Simulation summary

Compound, Space group, Functional, Remark, "Energy of mixing ΔE_mix (reference states: YCuC and LuCuC, both in space group P42/mmc) [meV atom⁻¹]"
C4Cu4LuY3, "I-42m, no. 121", LDA+SOC, doubtful: it includes the strain energy of another functional's geometry, 1.407